α-aluminum(III) oxide in #167, Ca(Al)-Hf(Al) complex, charge -1, spin 1/2, about C3 symmetry, nucleus: Al with 6 O at 1.84 to 2.01 Å, 3.52 Å from the atom with the most spin, mean of 3 alike / PBEsol on HSE06 geometries (remark: the isotropic part lacks core polarization) / isotropic ²⁷Al HFCC -0.29 MHz / ²⁷Al dipolar hyperfine coupling b (A∥ = a_iso + 2b) 0.54 MHz
wurtzite AlN in P63mc, Ca on Al's site next to Ti on Al's site, charge +1, spin 1/2, about C1 symmetry, nucleus: Al with 4 N at 1.85 to 1.90 Å, 1.9 Å from the atom with the most spin, the lower in isotropic coupling's size of 2 such / PBEsol on HSE06 geometries (remark: the isotropic part lacks core polarization) / isotropic ²⁷Al HFCC -18.7 MHz / ²⁷Al dipolar hyperfine coupling b (A∥ = a_iso + 2b) 0.46 MHz